Computed values

At the HSE06 level, monoclinic GaAl₂N₂Sb (P2₁) shows a theoretical band gap of 1.17 eV.

According to PET-OMat-S (machine-learned potential), cubic BaSrAgBi (F4̄3m) has a lowest optical phonon frequency at Γ (imaginary shown as negative) of 52.44 1/cm.

At the PBEsol level, MgHgSn2P4 (I-4) shows a harmonic mean of the directional hole effective masses of 0.206 mₑ, a shear modulus (VRH average) of 27.94 GPa, a Hill-averaged Young's modulus of 73.07 GPa, a second-order elastic constant C11 of 87.30 GPa and a second-order elastic constant C12 of 51.95 GPa.

According to r2SCAN, InGaPSb (P3m1) (-1% biaxial strain in the (0001) plane) (remark: doubtful: the k-mesh, or the interpolation on it, may be too coarse) has an orientation-averaged phonon thermal conductivity at 300 K of 7.826 W/m-K, a lattice thermal conductivity κ⊥ (normal to c) at 300 K of 8.706 W/m-K, a c-axis component of the lattice thermal conductivity tensor at 300 K of 6.067 W/m-K and a mean κ_lat of the monoisotopic crystal at T = 300 K of 7.877 W/m-K.